DFT results

GaBAsSb (space group R3m, no. 160) / PET-OMat-S (machine-learned potential) / mean atomic volume: 21 Å³ per atom
Zr2PbSnO6 (space group Pmm2, no. 25) / MACE-MPA-0 (machine-learned potential) / mean atomic volume: 15 Å³ per atom